Simulation summary

At the rev-vdW-DF2 level, Ni(acac)2 adsorbed on Ni/Si-terminated NiSi(111) precovered with 3.9 I per nm² (1.54 nm² cell, acac: acetylacetonate) shows a nearest surface Si distance from adsorbate Ni of 2.31 Å, a shortest Ni_ads–Ni_surf distance of 2.40 Å, a nearest surface Si distance from adsorbate C of 2.00 Å, a nearest surface Si distance from adsorbate O of 1.71 Å, a longest carbon-carbon bond length in the adsorbate of 1.52 Å and a longest intra-adsorbate C-O bond length of 1.53 Å.